First-principles data

[AM05] L12 Ni₃Si, Li substituting for Ni (Li_Ni), sublattice concentration 1/24 (remark: doubtful: it includes the strain energy of another functional's geometry): substitutional energy = 0.55 eV
[MACE-MPA-0 (machine-learned potential)] Zr₃Ti₃SiAs₂(10-10) (P-62m), 12.0 Å thin film: specific surface energy = 1.64 J m-2
[PBEsol] LuCo₃B₂ (P6/mmm), Sc substituting for Lu (Sc_Lu), sublattice concentration 1/6: density of states within about 0.4 eV of the Fermi energy = 0.626 states/eV per atom
[SevenNet-0 (machine-learned potential)] TaWN (P4/nmm): bulk modulus K = 305 GPa
[PBEsol] LaAuGaAl₂(100) (Imm2), 8.6 Å thin film: density of states within about 0.2 eV of the Fermi energy = 0.611 states/eV per atom
[HISS+SOC] SrAg4 (I4/mmm), (100) surface, 4.3 Å film (remark: doubtful: it includes the strain energy of another functional's geometry): specific surface energy = 0.64 J m-2
[LDA] ZnCdV2O7 (C2) (remark: doubtful: the cell and its end members may not have kept one structure): ΔE_mix vs. C2/m Cd₂V₂O₇ and C2/m Zn₂V₂O₇ = 8.248 meV/atom
[HSE06] Sr2PbSnO6 (P21/c), Bi substituting for Pb, 1 in 4 (remark: doubtful: it includes the strain energy of another functional's geometry): substitutional energy = 0.18 eV
[HISS] Hf4ZrSe10 (C2/m), sheet, 2 layers: theoretical band gap E_g = 1.50 eV
[LDA] thortveitite-type In₂Ge₂O₇ (C2/m), Ag substituting for In (Ag_In), sublattice concentration 1/6 (remark: doubtful: it includes the strain energy of another functional's geometry): substitutional energy = 5.13 eV
[r2SCAN+SOC] Mg₂Ir₅CuB₂ (P4/mbm), Pt substituting for Ir (Pt_Ir) (4-fold site), sublattice concentration 1/20 (remark: doubtful): density of states within about 0.4 eV of the Fermi energy = 0.445 states/eV per atom
[optB86b-vdW] SrBe2N2 (I4/mcm): theoretical smallest direct gap = 1.988 eV
[r2SCAN+SOC] Sc₃AsS₂ (P-3m1): ΔE_f = -1.98 eV atom⁻¹
[vdW-DF] CoNi₃Cu₃ (Imm2): density of states within about 0.4 eV of the Fermi energy = 1.109 states/eV per atom, degree of spin polarisation around E_F = -44.60 %, max. atomic spin moment m_s = 1.622 μ_B
[r2SCAN] TiV₂(110) (I4/mmm), 6.4 Å thin film: ⟨d_NN⟩ = 2.492 angstrom, slab thickness between the outermost nuclei = 4.179 angstrom, shortest interatomic distance d_min = 2.418 angstrom
[PBEsol] Sr₃ZnN (Pm-3m), neutral Zn vacancy (V_Zn), 35-atom supercell, elemental reference states: formation energy E_f = 0.35 eV
[vdW-DF2] phi-Mn₃Al₁₀, Co substituting for Al (Co_Al) (12-fold site), sublattice concentration 1/20: density of states within about 0.4 eV of the Fermi energy = 0.603 states/eV per atom, degree of spin polarisation around E_F = 8.96 %, net spin magnetic moment per cell = 2.064 μ_B, max. atomic spin moment m_s = 0.418 μ_B
[PBEsol] La2Ni3Si2 (C2/m), (001) surface, 11.9 Å film: WF = 3.79 eV
[r2SCAN] RuCo₃Cu₄Au (Imm2): D_calc = 10.82 g cm⁻³, ⟨d_NN⟩ = 2.508 angstrom, a-axis lattice constant = 3.717 angstrom, unit cell dimension b = 7.701 angstrom, lattice parameter c = 7.813 angstrom, mean bond length at the Au site for 12-fold coordination = 2.637 angstrom
[PBEsol] Sc3TiN4 (Pm-3m), Cd substituting for Sc, 8.33% Cd: density of states within about 0.4 eV of the Fermi energy = 0.166 states/eV per atom
[PBEsol] TiCr₃CuTe₈ (R3m): net magnetic moment μ = 0.61 μB/atom
[GAM] KNp2Se6 (Immm): density of states within about 0.4 eV of the Fermi energy = 1.097 states/eV per atom, degree of spin polarisation around E_F = 90.03 %, max. atomic spin moment m_s = 3.634 μ_B
[r2SCAN+SOC] VWAs₈ (C2) (remark: doubtful: it includes the strain energy of another functional's geometry): ΔE_mix vs. C2/c WAs₄ and C2/c VAs₄ = -6.431 meV/atom
[PBEsol] MgZn₂Al₂ (I4/mmm): ΔE_f = -0.02 eV atom⁻¹
[TASK] MgAgCu (P4/nmm): density of states within about 0.2 eV of the Fermi energy = 0.271 states/eV per atom
[PBEsol] CaRhSn₂(001) (Cmcm), 3.7 Å thin film: density of states within about 0.2 eV of the Fermi energy = 1.084 states/eV per atom
[LDA] Sn3Ge2Si2 (P1), neutral Ge-on-Sn antisite (next to 3 Ge and 1 Sn), 28-atom cell, from the pure elements (remark: doubtful: it includes the strain energy of another functional's geometry): formation energy E_f = 0.15 eV
[GLLB-SC] W₂Mo₃S₆Se₄ (Cm), sheet, 1-layer slab: harmonic average of the effective mass of holes over crystal directions = 0.507 m0
[PBEsol] BaCaSi (Pnma): average volume per atom = 31.7 Å³ per atom
[HISS] BaCoTe₂O₈(100) (C2/m), 12.7 Å thin film: theoretical band gap E_g = 2.79 eV
[MS1] ScIn₂AlGaN₅ (Cm) (remark: doubtful): harmonic average of the effective mass of holes over crystal directions = 0.604 m0
[HSE06] MgLaCuP₂(11-20) (P3m1), 8.2 Å thin film: E_vac − E_CBM = 2.70 eV